| Crystal | Space group | Theory | Mean electron mass [electron masses] |
|---|---|---|---|
| BiGa3(BO3)4 | R32 | r2SCAN meta-GGA | 1.20 |
| C10H24Ga2I6P2 | P-1 | r²SCAN+rVV10 | 2.40 |
| CoCrLa₂O₆ | R3̄, No. 148 | r²SCAN+U | 1.50 |
| F₂IPbRb | Cmcm, No. 63 | r2SCAN meta-GGA | 0.82 |
| ClRbTe₂Th | P2₁/m, No. 11 | r²SCAN+rVV10 | 0.89 |
| Bi₄Fe₄O₁₅SrTi | Cm, No. 8 | r²SCAN+U | 4.10 |
| C14H13Cl2NO2S | P-1 | r²SCAN+rVV10 | 5.10 |
| AgBr₅GaLi | C2/c, No. 15 | r²SCAN+rVV10 | 0.40 |
| Ba₂Ce₂O₅ | C2/m, No. 12 | r²SCAN+U | 0.81 |
| CrInLa₃S₇ | P1, No. 1 | r2SCAN meta-GGA | 8.00 |
| Cs₂H₅N | Cm, No. 8 | r2SCAN meta-GGA | 1.20 |
| As₂O₈ScTl₃ | P3̄m1, No. 164 | r2SCAN meta-GGA | 0.47 |
| Ca₂HfN₄Zr | P2/m, No. 10 | r2SCAN meta-GGA | 0.33 |
| NASICON-type Ge₃Hf₂Na₄O₁₂ | - | r2SCAN meta-GGA | 0.47 |
| SrB2S4 | P21/c | r2SCAN meta-GGA | 1.80 |
| Tb3CoGaS7 | P63 | r2SCAN meta-GGA | 7.50 |
| C₁₅H₂₂O₃ | P1, No. 1 | r²SCAN+rVV10 | 2.40 |
| F₆In₂Zr | C2/m, No. 12 | r²SCAN+rVV10 | 1.60 |
| Na4SrSi3O9 | R32 | r2SCAN meta-GGA | 0.48 |
| CsO₂Sb | C2/c, No. 15 | r2SCAN meta-GGA | 1.10 |
| K₂O₆OsTl₂ | C2/m, No. 12 | r2SCAN meta-GGA | 0.75 |
| CuDyEuS₃ | Pnma, No. 62 | r2SCAN meta-GGA | 0.83 |
| AgClO₄Pb₄ | P4/n, No. 85 | r²SCAN+rVV10 | 0.65 |
| PbRb₂Sb₂Sn | P3m1, No. 156 | r²SCAN+rVV10 | 0.17 |